DFT results

Task: estimate the CCSD(T)//ωB97X-D3(BJ) result for the gas-phase dissociation GeH2(OMe2) → GeH(OMe2) + H (remark: not checked against measurements).
Answer: BDE(0 K) 3.03 eV

Q: What does ωB97M-V//ωB97X-D3(BJ) give for the gas-phase dissociation SiHF2Cl → SiHFCl + F (remark: not checked against measurements)?
A: The BDE(0 K) is 6.84 eV.

Q: What does ωB97M-V//ωB97X-D3(BJ) give for the gas-phase dissociation SnCl2(OiPr) → SnCl2 + OiPr (remark: not checked against measurements)?
A: The BDE(0 K) is 1.38 eV.

Task: estimate the r2SCAN-D4//ωB97X-D3(BJ) result for MnO(OH)2 → Mn(OH)2 + O (gas phase) (remark: not checked against measurements; the double hybrid and the other functionals disagree).
Answer: BDE(0 K) 3.97 eV

Q: What does CCSD(T)//ωB97X-D3(BJ) give for PH2Cl → PH2 + Cl (gas phase) (remark: not checked against measurements)?
A: The BDE(0 K) is 3.25 eV.

Q: What does PBE0-D3(BJ)//ωB97X-D3(BJ) give for the gas-phase dissociation PCl2(NHMe) → PCl2 + NHMe (remark: not checked against measurements)?
A: The BDE(0 K) is 3.18 eV.

Q: What does r2SCAN-D4//ωB97X-D3(BJ) give for the gas-phase dissociation ZnMe(SMe) → Zn(SMe) + CH3 (remark: not checked against measurements)?
A: The BDE(0 K) is 2.89 eV.

Q: What does PBE0-D3(BJ)//ωB97X-D3(BJ) give for the gas-phase dissociation CuCl(CO) → CuCl + CO (remark: not checked against measurements)?
A: The BDE(0 K) is 1.83 eV.

Task: estimate the B2GP-PLYP-D3(BJ)//ωB97X-D3(BJ) result for SnH3F → SnH3 + F (gas phase) (remark: not checked against measurements).
Answer: BDE(0 K) 5.00 eV

Q: What does PBE0-D3(BJ)//ωB97X-D3(BJ) give for the gas-phase dissociation TaCl5(PMe3) → TaCl4(PMe3) + Cl (remark: not checked against measurements)?
A: The BDE(0 K) is 3.69 eV.

Q: What does CCSD(T)//ωB97X-D3(BJ) give for InH3(PH3) → InH2(PH3) + H (gas phase) (remark: not checked against measurements)?
A: The BDE(0 K) is 3.10 eV.

Task: estimate the PBE0-D3(BJ)//ωB97X-D3(BJ) result for the gas-phase dissociation Co(C2H4) → Co + C2H4 (remark: not checked against measurements; the double hybrid and the other functionals disagree; a ground state's spin is unsure).
Answer: BDE(0 K) 0.78 eV

Task: estimate the B2GP-PLYP-D3(BJ)//ωB97X-D3(BJ) result for CH3CHF2 → CH3CF2 + H (gas phase) (parent molecule: 1,1-difluoroethane) (remark: not checked against measurements).
Answer: BDE(0 K) 4.18 eV

Q: What does r2SCAN-D4//ωB97X-D3(BJ) give for the gas-phase dissociation Ir(iPr-amd)(CO)2 → Ir(CO)2 + iPr-amd (iPr-amd: N,N'-diisopropylacetamidinato) (remark: not checked against measurements)?
A: The BDE(0 K) is 4.52 eV.

Task: estimate the r2SCAN-D4//ωB97X-D3(BJ) result for the gas-phase dissociation AlH(OiPr) → Al(OiPr) + H (remark: not checked against measurements).
Answer: BDE(0 K) 1.66 eV

Q: What does PBE0-D3(BJ)//ωB97X-D3(BJ) give for the gas-phase dissociation Rh(hfac)(CO)2 → Rh(hfac)(CO) + CO (hfac: hexafluoroacetylacetonato) (remark: not checked against measurements)?
A: The BDE(0 K) is 2.32 eV.